Computed values

formula  symmetry  method  result
monoclinic Hf4GeSiN8  C2/m, monoclinic  PBEsol  average nearest-neighbor distance around Ge (CN = 4) 2.048 Å; average nearest-neighbor distance around Hf (CN = 4) 2.095 Å
monoclinic HfGeSi4N8  Pm, monoclinic  LDA  average nearest-neighbor distance around Ge (CN = 4) 1.832 Å; average nearest-neighbor distance around Hf (CN = 4) 1.970 Å
monoclinic PbGeSi4N8  Pm, monoclinic  PBEsol  average nearest-neighbor distance around Ge (CN = 4) 1.834 Å; average nearest-neighbor distance around Pb (CN = 4) 2.064 Å
monoclinic GeSiCSn  Cm, monoclinic  r2SCAN  average nearest-neighbor distance around Ge (CN = 4) 2.450 Å